Simulation summary

PBEsol+D3(BJ) run on GaSe, Hg on the Ga site in a sheet, -1% in-plane biaxial strain, 12.5% Hg doping (remark: doubtful: the moment doesn't fit the electron count, so bands are partly filled on this k-mesh) finished: net magnetic moment of the simulation cell (spin only) = 0.750 Bohr magnetons, maximum site-projected spin moment = 0.066 Bohr magnetons
PBE+D3(BJ) run on ordered In0.5Al0.5N (space group I-42d), neutral missing In atom, 32-site supercell finished: net magnetic moment of the simulation cell (spin only) = 1 Bohr magnetons, maximum site-projected spin moment = 0.262 Bohr magnetons
r²SCAN+D4 run on ordered Ga3.5Al0.5NP3 (space group Cm), Si on the N site (next to 3 Al and 1 Ga), 1-in-6 replacement finished: net magnetic moment of the simulation cell (spin only) = 1.071 Bohr magnetons, maximum site-projected spin moment = 0.171 Bohr magnetons
r²SCAN+D3(BJ) run on ordered MoS0.5Se1.5 (space group P3m1), Nb on the Mo site (next to 6 Se), dopant: Nb, 25% (remark: doubtful: the moment doesn't fit the electron count, so bands are partly filled on this k-mesh) finished: net magnetic moment of the simulation cell (spin only) = 0.756 Bohr magnetons, maximum site-projected spin moment = 0.490 Bohr magnetons
HSE run on Ba2ZrSnO6 (space group P4/mmm), In on the Zr site, 1-in-4 replacement (remark: doubtful) finished: net magnetic moment of the simulation cell (spin only) = 0.008 Bohr magnetons, maximum site-projected spin moment = 0.063 Bohr magnetons
GGA-PBEsol run on Ca2SnP2Cl2 (space group Pm), Si on the P site (site 2 of 4), dopant: Si, 12.5% (remark: doubtful) finished: net magnetic moment of the simulation cell (spin only) = 0.336 Bohr magnetons, maximum site-projected spin moment = 0.066 Bohr magnetons
DFT-LDA run on InGa5N6 (space group P3m1), Hg on the Ga site (site 1 of 5), 1-in-15 replacement (remark: doubtful) finished: net magnetic moment of the simulation cell (spin only) = 0.255 Bohr magnetons, maximum site-projected spin moment = 0.053 Bohr magnetons
r²SCAN run on ordered CdS0.6Se0.4 (space group R3m), Sb on the Se site (site 1 of 2), dopant: Sb, 12.5% (remark: doubtful: the moment doesn't fit the electron count, so bands are partly filled on this k-mesh) finished: net magnetic moment of the simulation cell (spin only) = 0.778 Bohr magnetons, maximum site-projected spin moment = 0.195 Bohr magnetons
GGA-PBEsol run on 2H-SiC (space group P63mc), In on the Si site, 1-in-18 replacement (remark: doubtful) finished: net magnetic moment of the simulation cell (spin only) = 0.227 Bohr magnetons, maximum site-projected spin moment = 0.019 Bohr magnetons
r²SCAN run on ordered Ge0.5Si0.5O2 (space group Cmmm), Cl on the O site (next to 1 Ge and 2 Si), 1-in-16 replacement (remark: doubtful) finished: net magnetic moment of the simulation cell (spin only) = 0.000 Bohr magnetons, maximum site-projected spin moment = 0.000 Bohr magnetons
GGA-PBEsol run on cubic SrF2, Na on the Sr site, 1-in-8 replacement finished: net magnetic moment of the simulation cell (spin only) = 0.999 Bohr magnetons, maximum site-projected spin moment = 0.089 Bohr magnetons
DFT-LDA run on Al4P2AsSb (space group R3m), Si substituting for Sb, 1 in 4 (remark: doubtful: the moment doesn't fit the electron count, so bands are partly filled on this k-mesh) finished: net magnetic moment of the simulation cell (spin only) = 0.555 Bohr magnetons, maximum site-projected spin moment = 0.129 Bohr magnetons
GGA-PBEsol run on Li2H2SeO5 (space group P21), N substituting for O (site 3 of 5), 5% N finished: net magnetic moment of the simulation cell (spin only) = 1 Bohr magnetons, maximum site-projected spin moment = 0.553 Bohr magnetons
GGA-PBE run on ordered Ge1.5Si1.5N4 (space group C2), neutral missing N atom (site 4 of 4), 28-site supercell (remark: doubtful) finished: net magnetic moment of the simulation cell (spin only) = 0.482 Bohr magnetons, maximum site-projected spin moment = 0.035 Bohr magnetons
revPBE+D3(BJ) run on In2PO5 (space group P-1), As substituting for O (site 1 of 5), 1 in 20 finished: net magnetic moment of the simulation cell (spin only) = 1 Bohr magnetons, maximum site-projected spin moment = 0.749 Bohr magnetons
GGA-PBEsol run on TaVO5 (space group Pnma), neutral missing vanadium atom, 28-site supercell finished: net magnetic moment of the simulation cell (spin only) = 3 Bohr magnetons
DFT-LDA run on ZnSiN2 (space group R3m), C on the N site (next to 1 Si), 1-in-14 replacement (remark: doubtful: the moment doesn't fit the electron count, so bands are partly filled on this k-mesh) finished: net magnetic moment of the simulation cell (spin only) = 0.777 Bohr magnetons, maximum site-projected spin moment = 0.289 Bohr magnetons
GGA-PBEsol run on ordered AlAs0.5Sb0.25P0.25 (space group R3m), neutral As-on-Al antisite (next to 1 As and 3 Sb), 32-site supercell (remark: doubtful) finished: net magnetic moment of the simulation cell (spin only) = 0.204 Bohr magnetons, maximum site-projected spin moment = 0.061 Bohr magnetons
WC run on monoclinic HfO2 (space group P21/c), neutral Hf vacancy, 24-atom cell finished: net magnetic moment of the simulation cell (spin only) = 4 Bohr magnetons, maximum site-projected spin moment = 0.806 Bohr magnetons
GGA-PBE run on ordered Ge0.9Si0.1 (space group Cm), neutral missing Ge atom (site 4 of 9), 30-site supercell (remark: doubtful) finished: net magnetic moment of the simulation cell (spin only) = 0.222 Bohr magnetons, maximum site-projected spin moment = 0.018 Bohr magnetons
GGA-PBE run on ordered Hg0.5Zn0.5CO3 (space group R-3), Li on the Hg site, 1-in-4 replacement (remark: doubtful: the moment doesn't fit the electron count, so bands are partly filled on this k-mesh) finished: net magnetic moment of the simulation cell (spin only) = 0.590 Bohr magnetons, maximum site-projected spin moment = 0.026 Bohr magnetons
GGA-PBEsol run on ordered AlSb0.75As0.25 (space group P-43m), neutral As self-interstitial, 32-site supercell (remark: doubtful: the moment doesn't fit the electron count, so bands are partly filled on this k-mesh) finished: net magnetic moment of the simulation cell (spin only) = 0.856 Bohr magnetons, maximum site-projected spin moment = 0.105 Bohr magnetons
GGA-PBE run on fluorite-type BaF2, Cs on the Ba site, dopant: Cs, 12.5% finished: net magnetic moment of the simulation cell (spin only) = 1 Bohr magnetons, maximum site-projected spin moment = 0.052 Bohr magnetons
GGA-PBEsol run on ordered Mg0.5Zn0.5O (space group P4/mmm), N on the O site (next to 4 Mg and 2 Zn), 1-in-16 replacement (remark: doubtful: the moment doesn't fit the electron count, so bands are partly filled on this k-mesh) finished: net magnetic moment of the simulation cell (spin only) = 0.614 Bohr magnetons, maximum site-projected spin moment = 0.137 Bohr magnetons
DFT-LDA run on InGa2AlAs4 (space group P-4m2), neutral As vacancy (next to 2 Ga and 2 In), 64-atom cell (remark: doubtful) finished: net magnetic moment of the simulation cell (spin only) = 0.497 Bohr magnetons, maximum site-projected spin moment = 0.088 Bohr magnetons
vdW-DF-cx run on In2AlP2As (space group Imm2), neutral missing As atom, 30-site supercell (remark: doubtful) finished: net magnetic moment of the simulation cell (spin only) = 0.333 Bohr magnetons, maximum site-projected spin moment = 0.070 Bohr magnetons
r²SCAN run on ordered BaZr0.5Ti0.5O3 (space group Fm-3m), neutral missing Ba atom, 40-site supercell (remark: doubtful: the moment doesn't fit the electron count, so bands are partly filled on this k-mesh) finished: net magnetic moment of the simulation cell (spin only) = 0.667 Bohr magnetons, maximum site-projected spin moment = 0.035 Bohr magnetons
r²SCAN run on rock salt AlN, C on the N site, dopant: C, 3.7% (remark: doubtful) finished: net magnetic moment of the simulation cell (spin only) = 1 Bohr magnetons, maximum site-projected spin moment = 0.275 Bohr magnetons
r²SCAN run on gamma-Ni2SiO4, Sb on the Si site, 1-in-4 replacement finished: net magnetic moment of the simulation cell (spin only) = 15.04 Bohr magnetons, maximum site-projected spin moment = 1.639 Bohr magnetons
GGA-PBE run on PdNi (space group R-3m), In on the Pd site, dopant: In, 25% (remark: doubtful) finished: net magnetic moment of the simulation cell (spin only) = 2.404 Bohr magnetons
r²SCAN run on ordered LiCl0.5Br0.5 (space group R-3m), neutral missing Li atom, 28-site supercell (remark: doubtful: the moment doesn't fit the electron count, so bands are partly filled on this k-mesh) finished: net magnetic moment of the simulation cell (spin only) = 0.882 Bohr magnetons, maximum site-projected spin moment = 0.126 Bohr magnetons
PBEsol+U run on ordered Mg0.4Zn0.6O (space group Cm), Mn on the Zn site (site 3 of 3), 1-in-9 replacement finished: net magnetic moment of the simulation cell (spin only) = 5 Bohr magnetons, maximum site-projected spin moment = 4.589 Bohr magnetons